{"compound": "LuMnO3", "space_group": "P63cm", "method": "PBE0", "bulk modulus [GPa]": 177}